The band of the bend of OH bonded to Si (mixed with the Si-O stretch of OH bonded to Si; motion of the slab's own bonds; 2 modes per cell) at the reacting site before the step O-H* + SiMe3Cl → O-SiMe2Cl* + CH4 on α-cristobalite SiO2(101) with 4.9 single silanols per nm² (1.6 nm² cell) was studied in DFT-PBEsol (remark: not checked against measurements; rough, from few k-points), where its infrared intensity (per cell, summed over both in-plane directions) equals 210 km/mol.